DFT results

Calculations on Cu5Au4 (space group P-1) with r2SCAN meta-GGA yield a states at Fermi level with spin-orbit coupling of 0.29 per eV per atom.